First-principles data

## system of one Cl atom and an unsupported graphene layer with one vacant C site, where it lands
r2SCAN+rVV10 results
harmonic wavenumber of the guest with the sheet held still (highest mode): 407 cm-1
harmonic wavenumber of the guest with the sheet held still (2nd highest mode): 180 cm-1
harmonic wavenumber of the guest with the sheet held still (3rd highest mode): 152 cm-1